formula  symmetry  theory  result
Ga3 N20 O56 Sc1  No. 82  HSE06+D3  computed band gap with SOC 3.85 eV; ρ 2.24 g/cm3; ΔE vs. competing phases 1 meV per atom
Ag16 Cd7 S32 Si8 Sn1  No. 8  r²SCANh  computed band gap with SOC 2.15 eV; ρ 4.50 g/cm3; ΔE vs. competing phases 9 meV per atom
Ba4 Cd1 O16 Sn11  No. 6  r²SCANh  computed band gap with SOC 1.58 eV; ρ 5.91 g/cm3; ΔE vs. competing phases 100 meV per atom
Bi15 Nb16 O64 Sc1  No. 1  HSE06  computed band gap with SOC 3.67 eV
Cu4GaAl3(SO4)8  C2/m  r²SCANh  computed band gap with SOC 3.99 eV; ρ 3.25 g/cm3; ΔE vs. competing phases 45 meV per atom
Mg1 Mo12 O48 Zn11  No. 5  r²SCANh  computed band gap with SOC 3.43 eV; ρ 5.67 g/cm3; ΔE vs. competing phases 3 meV per atom
Cu10 Hg3 S20 Sn5 Zn2  No. 5  HSE06  computed band gap with SOC 0.97 eV; ρ 5.14 g/cm3; ΔE vs. competing phases 2 meV per atom
Al1 B8 F32 Ga7  No. 121  HSE06  computed band gap with SOC 5.21 eV
Al1 In17 Mo3 O36  No. 1  HSE06  computed band gap with SOC 3.72 eV; ρ 6.83 g/cm3; ΔE vs. competing phases 53 meV per atom
LuBi7Cd16Sb8O48  R3  r²SCANh  computed band gap with SOC 3.13 eV; ρ 7.93 g/cm3; ΔE vs. competing phases 31 meV per atom
Gd7LuNb8O32  C2  HSE06  computed band gap with SOC 5.24 eV
Cd1 Ge1 Mg28 O32 Zn2  No. 139  r²SCANh  computed band gap with SOC 3.03 eV; ρ 4.10 g/cm3; ΔE vs. competing phases 83 meV per atom
Ca1 Cd8 Mg3 Te12  No. 1  HSEsol  computed band gap with SOC 1.79 eV; ρ 5.11 g/cm3; ΔE vs. competing phases 37 meV per atom
Na16 P1 Rb8 Sb7 Se32  No. 121  HSEsol  computed band gap with SOC 2.45 eV; ρ 3.72 g/cm3; ΔE vs. competing phases 2 meV per atom
Cs3 Ge1 Se3  No. 12  HSE06  computed band gap with SOC 2.49 eV
Cd8Sn4Ge4SbP15  P1  r²SCANh  computed band gap with SOC 1.35 eV; ρ 4.81 g/cm3; ΔE vs. competing phases 17 meV per atom